{"compound": "gaseous RhCp(NCMe)⁻", "system": "anion of: (acetonitrile)(cyclopentadienyl)rhodium", "method": "ωB97M-V//ωB97X-D3(BJ)", "remark": "spin-contaminated", "multiplicity of the electronic ground state": 2}